* trigonal Ag5Pb2O6 in P-31m, point defect In_Pb, 25% In: DFT-PBEsol mean density of states in a window of roughly ±0.4 eV centred on E_F 0.077 states/eV per atom
* monoclinic Ta2W4CN5 in Cm: BLYP mean density of states in a window of roughly ±0.4 eV centred on E_F 0.406 states/eV per atom
* trigonal HfZrTiN3 in P3m1: DFT-r2SCAN mean density of states in a window of roughly ±0.4 eV centred on E_F 0.328 states/eV per atom
* Na2IrO3 in C2/m, neutral Na vacancy (site 3 of 3), 36-atom cell: DFT-PBE mean density of states in a window of roughly ±0.4 eV centred on E_F 0.448 states/eV per atom, spin polarization near the Fermi level -37.79 %, total magnetic moment per cell 6.868 μB, maximum site-projected spin moment 0.733 μB
* VNbC2 in R-3m: DFT-PBEsol mean density of states in a window of roughly ±0.4 eV centred on E_F 0.463 states/eV per atom
* Si4CGe3 in R3m, neutral C-on-Si antisite (site 2 of 4), 32-atom cell: GFN1-xTB (tight binding) mean density of states in a window of roughly ±0.4 eV centred on E_F 0.121 states/eV per atom
* Zr2CS MAX phase in P6_3/mmc, neutral point defect V_S, 32-atom cell: DFT-PBE mean density of states in a window of roughly ±0.4 eV centred on E_F 0.267 states/eV per atom
* epsilon-HfH2 in I4/mmm, neutral point defect Hf_i, 24-atom cell: DFT-r2SCAN mean density of states in a window of roughly ±0.4 eV centred on E_F 0.236 states/eV per atom
* cubic LiPdGa2 in Fm-3m, point defect Au_Pd, 1 in 8: DFT-PBEsol (remark: doubtful: the k-mesh, or the interpolation on it, may be too coarse) mean density of states in a window of roughly ±0.4 eV centred on E_F 0.234 states/eV per atom
* CsCl-type SrCd: RPBE mean density of states in a window of roughly ±0.4 eV centred on E_F 0.681 states/eV per atom
* monoclinic Nb2W2S7Se in Pm, neutral point defect V_S (site 2 of 7), 24-atom cell: PBE+D3(BJ) mean density of states in a window of roughly ±0.4 eV centred on E_F 0.426 states/eV per atom
* trigonal TaNbMo2C2 in P3m1: DFT-r2SCAN mean density of states in a window of roughly ±0.4 eV centred on E_F 0.373 states/eV per atom